GGA-PBEsol predicts that the band of the rock of CH3 bonded to N (mixed with the antisymmetric N-C stretch of CH3 bonded to N; bend of OH bonded to Si; the 3rd highest in wavenumber of 3 such; one mode per cell) at the reacting site before the step O-Mo(NMe2)3* → O-MoH(NMe2)2* + MeN=CH2 (earlier: Mo(NMe2)4 binds at O-H and loses NMe2 as HNMe2) on α-cristobalite SiO<sub>2</sub>(101) surface with 4.9 single silanol groups per nm² (lateral cell size 1.6 nm²) (remark: not checked against measurements) has an infrared intensity (per cell, field normal to the surface) of 1.2 km/mol.
ωB97M-V//r²SCAN+rVV10 gives the reaction ZrH* + F* + H2(g) → ZrH2* + HF(g) at a top Zr atom (originally bonded to 6 F) on β-ZrF<sub>4</sub>(-111) slab (lateral cell area of 1.80 nm²) (remark: not checked against measurements) a reaction energy of the ligand's uptake of 2.14 eV.
PBEsol on HSE06 geometries predicts that Zr on Al's site next to Zr on Al's site in alpha-Al2O3 (R-3c) (charge +1, spin 1/2, about D3 symmetry, nucleus: Al with 6 O at 1.84 to 1.97 Å, 3.27 Å from the atom with the most spin, mean of 6 alike) (remark: the isotropic part lacks core polarization) has an isotropic ²⁷Al hyperfine coupling a of 0.73 MHz and an axial ²⁷Al hyperfine coupling b (A∥ = a + 2b) of 0.29 MHz.
r²SCAN with a full core hole gives the O atom (of those within 4 Å) whose 1s level changes most at an O vacancy (charge +2) in amorphous In-Ga-Zn oxide (In:Ga:Zn = 1:3:6) (remark: such values missed their lab check; a learned potential made the glass; some sites aren't minima in HSE06; most sites include a lasting rearrangement of the glass) a shift of the centroid of the O K-edge absorption (relative to the same atom without the defect, mean over the 3 sites where it's bonded to 1 Ga and 2 Zn) of 0.07 eV, a shift of the centroid of the O K-edge absorption (relative to the same atom without the defect, mean over the 6 sites where it's bonded to 1 Ga and 3 Zn) of -0.22 eV, a shift of the centroid of the O K-edge absorption (relative to the same atom without the defect, mean over the 4 sites where it's bonded to 1 In, 1 Ga and 1 Zn) of -0.05 eV, a shift of the centroid of the O K-edge absorption (relative to the same atom without the defect, mean over the 7 sites where it's bonded to 1 In, 1 Ga and 2 Zn) of -0.06 eV, a shift of the centroid of the O K-edge absorption (relative to the same atom without the defect, mean over the 3 sites where it's bonded to 1 In and 3 Zn) of 0.08 eV and a shift of the centroid of the O K-edge absorption (relative to the same atom without the defect, mean over the 3 sites where it's bonded to 4 Zn) of -0.14 eV.